Calculated properties

- m-Hf$_{0.5}$Zr$_{0.5}$O$_{2}$ (010) slab in vacuum (P21/c, 6 cation layers), Hf and Zr in alternate planes, at -1.5% biaxial strain, bare: HSE06 on r²SCAN+rVV10 geometries (remark: not checked against measurements; the k-mesh can miss a band edge) electron affinity (from the bulk band edge, face with the higher vacuum level) 3.58 eV, electron affinity (from the bulk band edge, face with the lower vacuum level) 3.55 eV
- a free-standing (112) film of 5 cation layers cut from tetragonal (P42/nmc) ZrO2, indexed on a 3.6 × 3.6 × 5.2 Å cell, bare, held to its symmetry: HSE06 on r²SCAN+rVV10 geometries (remark: not checked against measurements; keeps its phase only while its symmetry is held; the k-mesh can miss a band edge) electron affinity (from the bulk band edge, mean of both faces) 1.49 eV